According to r2SCAN+rVV10, triclinic C16H15FN4O (P-1) has a volume of 9 Å³ per atom.
At the r2SCAN+rVV10 shifted to the HSE06 gap level, monoclinic Cs2SrUSe4 (P2/m) shows a refractive index at 589 nm (at 47° from c) of 2.11, a refractive index at 589 nm (at 30° from a) of 2.22 and a refractive index at 589 nm (along b) of 2.26.
At the r2SCAN+rVV10 level, monoclinic LiB2N2H11 (P2_1/c) shows a mean Bader charge (Li) of 0.89 e, a mean Bader charge (B) of 1.94 e, a mean Bader charge (N) of -1.41 e and a mean Bader charge (H) of -0.18 e.
At the r2SCAN level, tetragonal CaNi2GeP (I4mm) shows a states at the Fermi level per eV per atom of its element (Ca 3d) of 0.35, a states at the Fermi level per eV per atom of its element (Ni 3d) of 0.77, a states at the Fermi level per eV per atom of its element (Ge 4s) of 0.039, a states at the Fermi level per eV per atom of its element (Ge 4p) of 0.38 and a states at the Fermi level per eV per atom of its element (P 3p) of 0.38.